Calculated properties

Calculations on the (010) face of Ca$_3$YZr$_2$N$_6$ (calcium yttrium zirconium nitride) (#12) (film 15.1 angstroms in thickness) with MVS yield a density of states within about 0.2 eV of the Fermi level of 0.471 states/eV per atom.

With r2SCAN, we obtain for the (100) face of Pd$_3$Bi intermetallic (#51) (film 7.0 angstroms in thickness) a density of states within about 0.2 eV of the Fermi level of 0.546 states/eV per atom.

Calculations on the (100) face of Hf$_2$WSi$_2$ (hafnium tungsten silicide) (#127) (film 16.5 angstroms in thickness) with HSE06 yield a density of states within about 0.2 eV of the Fermi level of 0.472 states/eV per atom.

Calculations on MoNi$_2$ intermetallic (#191) with BLYP yield a density of states within about 0.2 eV of the Fermi level of 0.862 states/eV per atom and a mean Fermi velocity of 4.132 10⁵ m/s.

Calculations on the (110) surface of V3Al (P4/mmm) (8.6 Å film) with PBEsol yield a density of states within about 0.2 eV of the Fermi level of 1.058 states/eV per atom.

With r2SCAN, we obtain for hexagonal close-packed ruthenium(10-11) surface (film 4.1 angstroms in thickness) a density of states within about 0.2 eV of the Fermi level of 1.085 states/eV per atom.

Calculations on the (100) face of Ag$_3$Sn intermetallic (#139) (film 6.3 angstroms in thickness) with HSE06 yield a density of states within about 0.2 eV of the Fermi level of 0.336 states/eV per atom.

Calculations on ordered W$_{0.5}$Mo$_{0.5}$Ge$_2$(110) surface (#123) (film 9.3 angstroms in thickness) with vdW-DF3-opt1 yield a density of states within about 0.2 eV of the Fermi level of 0.656 states/eV per atom.

Calculations on the (100) face of FeCoPt intermetallic (#107) (film 6.7 angstroms in thickness) with HSE06 yield a density of states within about 0.2 eV of the Fermi level of 0.323 states/eV per atom, a spin polarisation near the Fermi level of -24.09 % and a largest spin moment on one atom of 3.380 μB.

With v2-sregTM, we obtain for half-Heusler ErAuSn a density of states within about 0.2 eV of the Fermi level of 2.629 states/eV per atom, a mean Fermi velocity of 0.509 10⁵ m/s, a spin polarisation near the Fermi level of -93.49 % and a largest spin moment on one atom of 2.806 μB.

With r2SCAN, we obtain for the (010) surface of HfCrSi (Pnma) (6.8 Å film) a density of states within about 0.2 eV of the Fermi level of 0.592 states/eV per atom.

With HSE03+SOC, we obtain for hexagonal close-packed tin(0001) surface (film 10.6 angstroms in thickness) a density of states within about 0.2 eV of the Fermi level of 0.601 states/eV per atom.

With PBEsol, we obtain for ordered PdIn$_{0.5}$Al$_{0.5}$(110) surface (#123) (film 13.0 angstroms in thickness) (remark: doubtful) a density of states within about 0.2 eV of the Fermi level of 0.360 states/eV per atom.

With r2SCAN, we obtain for the (010) face of NpPt intermetallic (#63) (film 15.4 angstroms in thickness) (remark: doubtful: the cells may be in different spin or electronic states, so their differences needn't come from the stated change) a density of states within about 0.2 eV of the Fermi level of 1.258 states/eV per atom, a spin polarisation near the Fermi level of 55.98 % and a largest spin moment on one atom of 3.995 μB.

Calculations on the (001) face of diyttrium carbide (Y$_2$C) (#227) (film 10.2 angstroms in thickness) with r2SCAN yield a density of states within about 0.2 eV of the Fermi level of 0.589 states/eV per atom.

With HSE06, we obtain for Au2Al (Fm-3m) a density of states within about 0.2 eV of the Fermi level of 0.292 states/eV per atom and a mean Fermi velocity of 15.06 10⁵ m/s.